{"compound": "Rb5AuI4", "space_group": "I4/mmm", "method": "r2SCAN", "formation enthalpy [eV per atom]": -1.5}
{"compound": "ZrBi2CaO6", "space_group": "R3, rhombohedral", "method": "r2SCAN", "formation enthalpy [eV per atom]": -2.4}
{"compound": "Al3CuNiZnY3", "space_group": "P-6, hexagonal", "method": "optB86b-vdW", "formation enthalpy [eV per atom]": -0.6}
{"compound": "In2GaAl3As6", "space_group": "C222", "method": "r2SCAN", "formation enthalpy [eV per atom]": -0.5}
{"compound": "Hf2PdAg3", "space_group": "P4mm", "method": "LDA", "remark": "doubtful: it includes the strain energy of another functional's geometry", "formation enthalpy [eV per atom]": -0.3}
{"compound": "Mg3Ga", "space_group": "Pm-3m", "method": "r2SCAN", "formation enthalpy [eV per atom]": -0.1}
{"compound": "Sn2CaTe3", "space_group": "P-3m1, trigonal", "method": "PET-OMat-S (machine-learned potential)", "formation enthalpy [eV per atom]": -0.7}
{"compound": "RuOsMg2O8", "space_group": "P2, monoclinic", "method": "MACE-MPA-0 (machine-learned potential)", "formation enthalpy [eV per atom]": -1.7}
{"compound": "Sc3Co6In2Ga", "space_group": "C2/m", "method": "LDA", "remark": "doubtful: it includes the strain energy of another functional's geometry", "formation enthalpy [eV per atom]": -0.3}
{"compound": "NbS", "space_group": "P-6m2", "method": "RPA@r2SCAN", "remark": "doubtful: it includes the strain energy of another functional's geometry", "formation enthalpy [eV per atom]": -1.1}
{"compound": "Cu7Si", "space_group": "Fm-3m, cubic", "method": "rSCAN", "formation enthalpy [eV per atom]": 0.0}
{"compound": "Cd2Cs2F4BrCl", "space_group": "I4mm, tetragonal", "method": "WC", "formation enthalpy [eV per atom]": -2.2}